First-principles data

We ran WC on HgMgP4Pb2 (No. 82) (remark: doubtful: it includes the strain energy of another functional's geometry) and found that its ΔEf is 0.05 eV per atom. When tungsten at the tantalum position (site 2 of 2) in C6Ta3Ti2V (No. 2) (1 of 6 replaced) is calculated with r2SCAN meta-GGA, the unit-cell parameter a is 3.092 Å, the cell parameter along the b axis is 5.334 Å, the c is 8.149 Å, the mean dopant-site bond length (CN = 6) is 2.178 Å and the relative variation of the volume per atom is -0.726 %.